First-principles data

We ran r2SCAN on the (110) surface of Ta3Co3GaSiAs (P212121) (no spin) and found that its work function is 4.52 eV.
When InHf4S8 (210) (F-43m) is calculated with r2SCAN, the work function is 3.91 eV.
We ran r2SCAN+rVV10 on CsZr6B3Te6 (0001) (P-31m) and found that its work function is 1.91 eV.
We ran r2SCAN on Ca2Zr3Ta4C8 (0001) (P-3m1) and found that its work function is 3.83 eV.
We ran r2SCAN on Zr3In (310) (Pm-3n) and found that its work function is 3.62 eV.
When Zr3Te2 (001) (I4/mmm) is calculated with r2SCAN, the work function is 4.17 eV.
We ran r2SCAN on ScHfOs2 (331) (Fm-3m) and found that its work function is 4.03 eV.
We ran r2SCAN on WCoB (101) (Pnma) (spin-restricted) and found that its work function is 4.88 eV.
When the (10-11) surface of LuTa2B6 (R-3m) is calculated with r2SCAN, the work function is 3.19 eV.
We ran r2SCAN on LiTiPt2 (221) (Fm-3m) and found that its work function is 4.10 eV.
We ran r2SCAN+rVV10 on the (10-14) surface of MgZrSb2 (R-3m) and found that its work function is 4.54 eV.
When Nb5WOs2 (11-20) (R-3m) is calculated with r2SCAN, the work function is 4.52 eV.
We ran r2SCAN on V3CS (010) (Cmcm) and found that its work function is 4.80 eV.
We ran r2SCAN on TiTa2C3 (130) (Immm) and found that its work function is 3.55 eV.
When RuOsP (210) (Pnma) is calculated with r2SCAN, the work function is 4.79 eV.
We ran r2SCAN on Ca3NTe (210) (Pm-3m) and found that its work function is 2.88 eV.
We ran r2SCAN+rVV10 on the (10-11) surface of BaBeSi (P63/mmc) and found that its work function is 2.62 eV.
We ran r2SCAN on PdPt3Pb4 (10-10) (P-3m1) and found that its work function is 4.06 eV.
We ran r2SCAN on the (10-10) surface of NdNiAl (P-62m) (no spin) and found that its work function is 2.65 eV.
When the (211) surface of TiCr2 (Fd-3m) (no spin) is calculated with r2SCAN, the work function is 3.94 eV.
When ZrIrSi (013) (Pnma) is calculated with r2SCAN, the work function is 4.14 eV.
We ran r2SCAN on Sc2MoAl3 (11-20) (R-3m) and found that its work function is 4.24 eV.
When La3Ge2 (10-10) (R-3) is calculated with PBEsol, the work function is 3.01 eV.
When IrPdGa2 (111) (Fm-3m) is calculated with r2SCAN, the work function is 4.54 eV.